compound  case  method  remark  surface energy (mean of both faces) [J m⁻²]  energy measured from that of the bulk P21/c monoclinic structure [meV per cation]
free-standing ZrO$_2$ slab (parent phase: monoclinic P21/c, orientation: ($\bar{1}$01), cation layers: 12)  nothing adsorbed on either face  one-shot HSE06 on r2SCAN+rVV10 orbitals and geometries  not checked against measurements  1.4  251.4